DFT results

Calculations on Zr8Re (R-3) with r2SCAN yield a r2SCAN electron-phonon resistivity at 300 K in the lowest-resistivity direction of 133.00 μΩ cm, a maximum-to-minimum directional resistivity ratio from the r²SCAN functional of 1.08, a ρph(77 K) from Ziman's formula with r2SCAN of 28.74 μΩ cm, a r2SCAN relative temperature coefficient of the electron-phonon resistivity, d(ln ρ)/dT, at 300 K of 0.346 % per K, a Drude mean free time of electrons at 300 K from the r2SCAN functional of 3.4 fs and a plasma energy ħω_p (r2SCAN) of 3.21 eV.
With r2SCAN, from the Fermi surface, we obtain for rhombohedral Po2SbTe2 (R-3m) an average Drude plasma frequency calculated with r2SCAN of 7.23 eV.
With strained cells' levels (r2SCAN, without spin-orbit coupling), we obtain for monoclinic CuLaSeTe (P2_1/c) a valence-band deformation potential of 0.9 eV.
Calculations on cubic Na2O6TeW (P2_13) with HSE06 yield a magnetic moment of 0.00 μ_B/atom.
With r2SCAN, we obtain for orthorhombic InO4W (Pnma) (no spin) a volume of 16.7 A^3/atom.
With Boltzmann equation in PET-MAD, on a structure that the potential relaxed and DFT didn't, we obtain for hexagonal CaPo (P6_3/mmc) (temperature: 300) a relative coherence contribution to the lattice thermal conductivity at 300 K (BTE, machine-learned potential) of 6.44 %, a fraction of the scattering of heat-carrying phonons arising from four-phonon (4ph) processes at 300 K in a Boltzmann transport calculation with a machine learning interatomic potential (MLIP) of 9.2 %, a thermal-conductivity-weighted median phonon mean free path at 300 K from the BTE with a machine-learning interatomic potential of 46.0 nm, an a-axis lattice thermal conductivity at 300 K (BTE, machine-learned potential) of 3.44 W/m-K, a BTE-calculated LTC along the b axis at 300 K using a machine-learning force field (MLFF) of 3.44 W/m-K and a c-axis κ_lat at 300 K from Boltzmann transport with a machine-learned force field of 3.21 W/m-K.
With rev-vdW-DF2, we obtain for tetragonal KLa3SrTe10 (I4mm) a magnetic moment of 0.00 μ_B/atom.
Calculations on tetragonal CuGaHgTe4Zn (I-4) with r2SCAN yield a calculated density of 6.40 g cm⁻³ and a cohesive energy per atom of 2.57 eV per atom.
Calculations on BiHf4S3 (P-6m2) (spin-orbit: if heavy) with the Boltzmann equation for a metal (r2SCAN, scaled by Ziman's formula, with PBEsol's spin-orbit correction) yield a ρph(77 K) from Ziman's formula (r2SCAN, with any SOC correction) of 12.56 μΩ cm.
With r2SCAN, we obtain for cubic PdSi2 (Fm-3m) a volume of 16.0 A^3/atom.
Calculations on tetragonal Be3P2Se2 (I4_1/amd) with r2SCAN+rVV10 yield a computed band gap Eg of 0.35 eV.
With optB86b-vdW, we obtain for Pd2Pb4Bi5 (I4/mmm) a magnetic moment of 0.00 μ_B/atom.
Calculations on MgBe2N2 (P-3m1) with MPB, on r2SCAN with the gap of HSE06 yield a lower wavelength bound of a waveguide's anomalous-dispersion regime of 504 nm.
Calculations on the monoclinic S2SiZn2(201) surface (Cm) with r2SCAN (remark: may be polar) yield a surface energy γ of 1.01 J/m^2.
With r2SCAN, we obtain for tetragonal La4Po5Th (I4/m) a G-modulus of 17 GPa and a modulus of elasticity in tension of 47 GPa.
Calculations on monoclinic CsNbO6W (Cc) with r2SCAN yield a maximum electromechanical coupling coefficient k_t² of 31.8 %, a d33,max of 62.6 pC/N, a largest e33 over all crystal orientations of 5.00 C m⁻², a maximum effective transverse piezoelectric coefficient e31,f of 5.57 C m⁻², a maximum piezoelectric voltage constant g33 of 74.7 mV m/N and a maximum energy harvesting figure of merit e31,f²/ε of 51.4 GPa.